1. two-atom system of uncharged Ar and Au in free space, different orbitals for different spins, lowest state found: scalar-relativistic r2SCAN number of spin-up minus spin-down electrons with the atoms 1.3 Å apart 1, number of spin-up minus spin-down electrons with the atoms 1.4 Å apart 1, number of spin-up minus spin-down electrons with the atoms 1.5 Å apart 1, number of spin-up minus spin-down electrons with the atoms 1.6 Å apart 1, number of spin-up minus spin-down electrons with the atoms 1.8 Å apart 1, number of spin-up minus spin-down electrons with the atoms 2 Å apart 1